- barium difluoride (BaF$_2$) [Fm$\bar{3}$m], fluorite-type structure, in tension along [100], other stresses relaxed: r²SCAN (remark: past the first instability in r2SCAN) ρv² of the slowest elastic wave at 17.5% elongation 10.0 GPa, ρv² of the slowest elastic wave at 27.5% elongation -6.5 GPa, ρv² of the slowest elastic wave at 42.5% elongation -28.3 GPa
- aqueous-phase silicon–nitrogen bond scission by H$_3$PO$_4$ with H$_3$O⁺ participation in silicon oxynitride modeled as the Si(OSiH$_3$)$_2$(NH$_2$)-NHSiH$_3$ cluster, 3 further explicit waters, etchant at 1 mol/L, its parts already together, associative path: B3LYP-D4/C-PCM (remark: this method missed its lab check; probably overstates the barrier, as another protonated group would leave first; ωB97M-V's Si-N barriers are far below those from measured etch rates) free energy rise between the two structures that determine the ωB97M-V barrier (25 °C) 21.0 kJ mol⁻¹
- Mn on Ti sites of the (113) twin boundary in the C54 polymorph of TiSi$_2$, 1.4 solute atoms per nm², with a the shortest axis and c the longest: LDA + Landauer transport (remark: the same calculation in r2SCAN missed its lab check on pure metals' clean boundaries; what a magnetic solute adds depends strongly on the functional; the functionals differ on the solute's moment; may not be converged; its magnetic state is unsure) spin-up specific resistance 3.82 fΩ m², specific resistance for spin-down electrons 3.82 fΩ m²
- amorphous InGaZnO_x (In/Ga/Zn molar ratio 3/1/1), O atom (bonded to 2 In, 1 Ga and 1 Zn; 2.82 Å from the defect) at interstitial H (charge -1; as a hydroxyl; nearest metals Zn at 2.3 Å, In at 2.4 Å, In at 2.5 Å, In at 3.0 Å and In at 3.2 Å): r²SCAN (remark: not checked against measurements; a learned potential made the glass; it may ionize in a larger cell; metals trap two of the electrons, and in HSE06 such forms are almost never as stable as charge +1; without the cell's charged background, about 0.2 eV higher per unit of positive charge; with the core hole its sign may differ) initial-state O 1s binding energy relative to the average for oxygen in the defect-free film -0.14 eV, O 1s binding energy shift without final-state effects, relative to the same atom in the absence of the defect -0.08 eV
- NH$_2$NH* dissociation into NH$_2$* and NH* on Ni(111): harmonic transition-state theory on RPBE//rev-vdW-DF2 log10 of the rate constant of the forward reaction in s⁻¹ at 200 °C 7.3, log10 of the rate constant of the forward reaction in s⁻¹ at 300 °C 8.4, log10 of the rate constant of the forward reaction in s⁻¹ at 400 °C 9.2, common logarithm of the rate constant of the back reaction in s⁻¹ per site, at 300 °C and unit coverages -3.4
- amorphous In-Ga oxide (In:Ga = 3:1), In atom (bonded to 5 O; 3.51 Å from the defect) at an O vacancy holding one H (charge +1; as H on metal; the missing O was bonded to 3 In and 1 Ga; nearest metals Ga at 1.8 Å, In at 2.2 Å, In at 2.3 Å, In at 2.8 Å and Ga at 3.4 Å): LAK on r2SCAN geometries (remark: such values missed their lab check, which had only other elements; a learned potential made the glass) indium-115 quadrupolar coupling C_Q 173 MHz
- diamond (carbon), palladium on a lattice site, charge -1, spin 3/2, about Td symmetry, nucleus: C with 4 C at 1.49 to 1.56 Å, 2.58 Å from the atom with the most spin, mean of 12 alike: HSE smallest-magnitude principal component of the carbon-13 HFC tensor -2.40 MHz, A(¹³C) principal value (second largest in magnitude) -3.53 MHz, ¹³C hyperfine tensor eigenvalue with the largest absolute value -4.29 MHz, core-polarization contribution to the ¹³C isotropic hyperfine coupling constant 0.62 MHz
- ligand loss from adsorbed Al(N(CH$_3$)$_3$) yielding one Al adatom and adsorbed N(CH$_3$)$_3$ on Al-terminated NiAl(100): rev-vdW-DF2 (remark: this method missed its lab check) activation barrier relative to the adsorbed reactant 0.87 eV
- Mo3Al [Pm-3n], Mg migration by the vacancy mechanism, on Mo's site, paired with a vacancy of Mo: r²SCAN (remark: not checked against measurements; an upper bound; activation energies built on it missed their lab check) diffusion barrier along [010] 3.86 eV, E$_m$ (3D), upper bound 4.07 eV, energy of the highest solute–vacancy exchange transition state above the lowest-energy solute–vacancy pair 2.49 eV
- antipolar orthorhombic (Pbca) Hf$_{0.5}$Zr$_{0.5}$O$_2$ doped with 3.12 cat.% Ba, charge-compensated by oxygen vacancies on 1.56% of the O sites, clamped to the polar phase's (111) plane at 0% biaxial strain, in its own lowest orientation, one quasi-random Zr16Hf15BaO63 cell: r2SCAN+rVV10 (remark: not checked against measurements) short lattice constant of the pseudocubic cell 5.031 Å, pseudocubic lattice parameter b$_{pc}$, with a$_{pc}$ ≤ b$_{pc}$ ≤ c$_{pc}$ 5.101 Å, longest pseudocubic lattice constant 5.268 Å
- zinc-blende SiGe [F-43m], Sn on Ge's site next to a vacancy of Si, an ordered alloy, charge +1, spin 1/2, about Cs symmetry, nucleus: Sn with 3 Si at 2.68 to 2.71 Å, part of the defect, 3.21 Å from the atom with the most spin: DD-PBE0 on HSE06 geometries (remark: sensitive to the k-mesh; rough, as it's sensitive to the k-mesh; the isotropic part lacks core polarization) isotropic ¹¹⁹Sn hyperfine coupling constant A$_{iso}$ 94.5 MHz, A$_{dip}$(¹¹⁹Sn) (A∥ = A$_{iso}$ + 2A_dip) 5.87 MHz
- metallic rhodium (Rh) [Fm$\bar{3}$m], (111) cleavage through a layer of substitutional Se on Rh sites, 4.0 Se per nm² or 1 per 4 primitive cells of the plane, neutral cell, cut between atomic planes 2.19 Å apart: r²SCAN (remark: r2SCAN probably overstates the clean faces' magnetism) traction at a rigid opening displacement of 0.25 Å 21.9 GPa, traction at a rigid opening displacement of 0.45 Å 25.8 GPa, traction at a rigid opening displacement of 0.65 Å 24.3 GPa, traction at a rigid opening displacement of 0.9 Å 20.2 GPa, traction at a rigid opening displacement of 1.4 Å 11.5 GPa, traction at a rigid opening displacement of 2.2 Å 3.89 GPa
- nickel disilicide (NiSi$_2$) [Fm$\bar{3}$m], unsupported (111) film with a thickness of 0.62 nm, made, 6 atomic layers, both faces Si-terminated and cut 0.78 Å above the next Ni layer, with 8 H atoms/nm² adsorbed in an ordered layer on the top face, 300 K, current along [10-1]: PBEsol on rescaled r2SCAN geometries (remark: not checked against measurements) conductivity normalised by its bulk value at the same constant τ 0.639
- SiN:H (Si-rich, amorphous, H content 13 at.%, model Si$_{52}$N$_{56}$H$_{16}$), reaction Si-Si + HCl → Si-Cl + H-Si of one molecule with one Si-Si bond, at one 2.43 Å bond picked for a low transition state, with the attacked Si bonded to 3 N and 1 Si, and the leaving Si to 1 H, 2 N and 1 Si at angles of 106°, 110° and 117° to the bond, at the transition state: r2SCAN+rVV10 (remark: the glass is a bond-switching model; the highest of 2 saddles; the attacked bond doesn't fully break; a higher saddle may lie on the way) partial charge of the attacked silicon from Bader analysis 2.64 e, atoms-in-molecules (AIM) net charge of the leaving silicon 2.63 e, net Bader charge on the reacting molecule's Cl -0.60 e, Bader charge of the transferred hydrogen -0.33 e
- 2H polytype of MoS$_2$ (P63/mmc) with fluorine replacing 6.25% of the sulfur (2.3×10²¹ dopant atoms per cm³), bulk layered crystal, periodic array of neutral dopants, at the undoped r2SCAN+rVV10 lattice, site symmetry m, no spin-orbit coupling: LAK on r2SCAN+rVV10 geometries (remark: not checked against measurements; another form is close in energy, and other methods may prefer it; other states lie between the host-like edges) calculated minimum filled-to-empty band gap E$_{gap}$ of the doped material across the Brillouin-zone sampling points 0.576 eV
- a-Ga-Zn-O (cation ratio Ga:Zn = 1:1), Zn atom (bonded to 4 O; 3.78 Å from the defect) at an O vacancy (charge +2; the missing O was bonded to 2 Ga and 1 Zn; nearest metals Ga at 3.0 Å, Zn at 3.0 Å, Ga at 3.0 Å, Ga at 3.0 Å and Ga at 3.7 Å): r²SCAN (remark: not checked against measurements; a learned potential made the glass; includes a lasting rearrangement of the glass; without the cell's charged background, about 0.2 eV higher per unit of positive charge; with the core hole its sign may differ) initial-state Zn 1s binding energy relative to the average for zinc in the defect-free film -0.38 eV, Zn 1s binding energy shift without final-state effects, relative to the same atom in the absence of the defect -0.01 eV
- β-gallia [C2/m], oxygen-site carbon adjacent to gallium-site titanium, charge 0, spin 1/2, on the Ga site with 6 O at a mean 2.00 Å and the O site with 3 Ga at a mean 1.87 Å, about Cs symmetry, nucleus: O with 3 Ga at 1.84 to 1.96 Å, 3.02 Å from the atom with the most spin: HSE (remark: this charge is never the stable one) integrated p spin density inside the atomic PAW sphere 0.017 electrons
- clean Ru(10$\bar{1}$0), ordered monolayer of the thiol C8H18S (R-SH → RS* + ½ H2, R = octyl), 3.49 molecules per nm², 2 per cell: rev-vdW-DF2 (remark: this kind of calculation missed its lab check; such changes were mostly too negative) work-function modification Δϕ due to the coating -0.92 eV
- gaseous SiFClI2, name: chlorofluorodiiodosilane: binary-encounter-Bethe (BEB) theory on G0W0 levels//ωB97X-D3(BJ) (remark: this method missed its lab check) maximum total electron ionization cross section σ$_{max}$ 17.1 Å²
- gas-phase dissociative ionization e⁻ + YCl2(OSiMe3) → YCl(OSiMe3) + Cl⁺ + 2 e⁻: CCSD(T)//ωB97X-D3(BJ) (remark: not checked against measurements) thermochemical threshold at 0 K 18.20 eV
- α-cristobalite SiO$_2$(101) surface with 4.9 single silanol groups per nm², surface O atom (bonded to H and Si, and to Ru of the adsorbate; 0.1 Å above the adsorbate-free surface's top heavy atom) beside the adsorbed product of the step O-Ru(EtCp)* + H2O + H2O → O-Ru(OH)* + EtCpH + H2O (earlier: Ru(EtCp)(dmpd) binds at O-H and loses dmpd as Hdmpd; dmpd = 2,4-dimethylpentadienyl), coverage 0.61 per nm²: r2SCAN on r2SCAN+rVV10 geometries (remark: the product may have lower forms) Q$_{Bader}$ of O (ground state) -1.42 e, q$_{Bader}$(O) with the core hole (hole charge included) -0.84 e
- wurtzite GaN [P63mc], Mn on Ga's site next to O on N's site, charge +1, spin 2, about Cs symmetry, nucleus: Ga with 4 N at 1.94 to 1.95 Å, 3.11 Å from the atom with the most spin, mean of 2 alike: HSE C$_Q$(⁶⁹Ga) 4.80 MHz, asymmetry parameter of the electric-field-gradient (EFG) tensor 0.87, net spin within the atom's Voronoi cell 0.010 electrons, l = 0 projected spin population in the atom's PAW sphere 0.003 electrons, integrated p spin density inside the atomic PAW sphere 0.005 electrons, d contribution to the site's PAW-sphere spin magnetisation 0.002 electrons
- titanium monocarbide (TiC) [Fm$\bar{3}$m], interstitial sulfur (S$_{i}$) diffusion, at rest S takes a site of C and pushes that atom out: r2SCAN+rVV10 on rescaled r2SCAN geometries (remark: not checked against measurements; the lowest interstitial has a host atom off its site, which may take a high barrier to reach; in the undisturbed crystal it would dissolve less, bind to vacancies much more strongly and perhaps move faster; a lower path may have been missed; reaching this path from the most stable site may cost more) migration barrier for 3D diffusion without ZPE correction 5.63 eV, migration energy E$_m$ for three-dimensional diffusion including r2SCAN ZPE 5.62 eV
- amorphous InGaZnO_x (In/Ga/Zn molar ratio 2/1/2), O atom (neighbours Ga at 1.88 Å (which has 4 O), In at 2.06 Å (5 O), In at 2.30 Å (6 O); 2.24 Å from the defect) at an O vacancy (charge +2; the missing O was bonded to 2 In and 1 Ga; nearest metals Ga at 2.0 Å, In at 2.2 Å, In at 2.5 Å, Ga at 3.3 Å and Zn at 3.6 Å): r²SCAN (remark: not checked against measurements; a learned potential made the glass; includes a lasting rearrangement of the glass; without the cell's charged background, about 0.2 eV higher per unit of positive charge; with the core hole its sign may differ) initial-state O 1s binding energy relative to the average for oxygen in the defect-free film 0.44 eV, O 1s binding energy shift without final-state effects, relative to the same atom in the absence of the defect 0.75 eV